C2 Fe1 N2 S2 (C2/m, monoclinic) by DFT (PBEsol) -> net magnetic moment μ 0.6 μB/atom
Fe1 O6 Sr2 V1 (P4/mmm, tetragonal) by DFT (PBE) -> net magnetic moment μ 0.3 μB/atom
Cu1 Ni3 (I4/mmm, tetragonal), at 6 GPa by revPBE -> net magnetic moment μ 0.4 μB/atom
Fe1 Mn1 Ni1 Pt1 (Pmmm, orthorhombic), +2.4% biaxial strain in the (010) plane, other dimensions held by DFT (PBEsol) -> net magnetic moment μ 1.8 μB/atom
double perovskite LiLa2RuO6 by TPSS -> net magnetic moment μ 0.3 μB/atom
IrCo (P63/mmc) by DFT (PBE) (remark: not the ground state) -> net magnetic moment μ 0.9 μB/atom
Ca1 Fe1 O6 Sr1 Zr1 (F-43m, cubic) by DFT (PBEsol) -> net magnetic moment μ 0.2 μB/atom
Fe1 Nb1 O2 S2 (Pm, monoclinic), at 8 GPa by DFT (PBEsol) -> net magnetic moment μ 0.2 μB/atom